amorphous HfO₂ with 6.7 OH/nm², reaction C3H4F3S* → C3H3F3 + S* + H* at a full inhibitor layer of CF3C2H4SH (bound by CF3C2H4SH + OH* → C3H4SF3* + H2O; 3.3 per nm²), 1.19 nm² periodic slab model; r2SCAN+rVV10 (remark: one patch of a glass that a learned potential made); newly formed H-O bond length in the product 0.97 Å
disordered RuO2 layer on Ru(0001), with 3.8 OH per nm² (a model of ruthenium's native oxide), reaction O-H* + MoO2Br2 → O-MoOBr2(OH)*, 1.57 nm² cell; r2SCAN+rVV10 (remark: one patch of a glass that a learned potential made; other bonds change too); newly formed H-O bond length in the product 0.99 Å; newly formed Mo-O bond length in the product 1.91 Å